Calculated properties

Task: estimate the HSE12s result for YMgAl$_4$ (F$\bar{4}$3m) (lattice fixed to that of CaMgAl$_4$).
Answer: calculated band gap 0.00 eV

Task: estimate the M08-SO result for In$_5$AlP$_5$Sb (Pmm2) (under uniaxial strain of +2% in the [100] direction).
Answer: calculated band gap 2.37 eV

Q: What does HSE06+D3(BJ) give for C$_4$H$_{10}$O (P1) (at 6 GPa)?
A: The calculated band gap is 8.22 eV.

Task: estimate the LDA result for PbGe$_{14}$Si (P3m1).
Answer: calculated band gap 0.00 eV

Task: estimate the vdW-DF3-opt1 result for C$_6$H$_{14}$O$_5$ (C2) (at 3 GPa).
Answer: calculated band gap 5.91 eV

Q: What does HSE06 give for FePdSe4 (C2/m) (spins parallel)?
A: The calculated band gap is 0.00 eV.

Q: What does LAK give for Nb$_3$B$_4$ (Immm) (strained +1.5% in shear between [010] and [100])?
A: The calculated band gap is 0.00 eV.
Measurements on unstrained Nb3B4 (Immm) find a band gap of 0 eV (metallic, no gap).

Q: What does revPBE0 give for In$_4$PAsSb$_2$ (Pmm2)?
A: The calculated band gap is 0.88 eV.

Task: estimate the HSE06 result for SnSi$_6$C$_3$Ge$_4$ (R3m).
Answer: calculated band gap 0.00 eV

Q: What does MS1 give for Sc$_3$BiO (Pm$\bar{3}$m) (lattice fixed to that of Sc$_3$InO)?
A: The calculated band gap is 0.00 eV.

Task: estimate the HSE06 result for Zr$_4$AsP$_3$ (Pm$\bar{3}$m).
Answer: calculated band gap 0.00 eV

Q: What does HSE06+D3(BJ) give for C$_3$H$_3$IN$_2$O$_3$ (P2$_1$/m) (at 4.5 GPa)?
A: The calculated band gap is 3.31 eV.

Task: estimate the PBEsol0 result for MgZn$_3$S$_3$Te (P3m1) (strained +2.25% in shear between [0001] and [1$\bar{1}$00]).
Answer: calculated band gap 1.91 eV

Task: estimate the PBE0 result for CsRb$_2$CoO$_4$ (I$\bar{4}$m2).
Answer: calculated band gap 1.85 eV

Task: estimate the PBEsol result for Ga$_4$NP$_2$As (Cm).
Answer: calculated band gap 0.00 eV

Q: What does LDA (VWN) give for V$_3$Ag (Pm$\bar{3}$m) (at 5 GPa)?
A: The calculated band gap is 0.00 eV.

Q: What does AK13 give for tetragonal HfO$_2$ (under uniaxial strain of +0.8% in the [110] direction)?
A: The calculated band gap is 5.35 eV.
In experiments on unstrained HfO2 (amorphous), the band gap is 5.7 eV (electron energy loss spectroscopy).

Q: What does r²SCAN give for Mg3La4Sn (R-3m) (on the lattice of Mg3Y4Sn)?
A: The calculated band gap is 0.00 eV.

Task: estimate the HSE06+D3 result for Ga$_5$H$_9$ (I4mm) (at 1 GPa).
Answer: calculated band gap 3.07 eV

Q: What does HSE06 give for Ga$_2$S$_2$Te (I4$_1$md) ((110) plane strained biaxially by -3%)?
A: The calculated band gap is 2.95 eV.

Task: estimate the N12-SX result for CuHg$_2$GaS$_4$ (I$\bar{4}$2m).
Answer: calculated band gap 1.07 eV

Q: What does HSE06 give for Ag$_2$CdMg$_3$Ga$_2$S$_8$ (P1) (at 8 GPa)?
A: The calculated band gap is 3.47 eV.

Task: estimate the GW (G0W0 from HSE06) result for 8H-SiC (strained +5.4% in shear between [11$\bar{2}$0] and [1$\bar{1}$00]).
Answer: calculated band gap 2.28 eV
Experiment gives unstrained SiC (8H, P63mc) a band gap of 2.86 eV (indirect, exciton gap).

Task: estimate the HSE06 result for body-centered cubic Nb ((110) plane strained biaxially by +1.6%).
Answer: calculated band gap 0.00 eV
Experiment gives unstrained Nb (Im-3m) a band gap of 0 eV (a metal, no gap).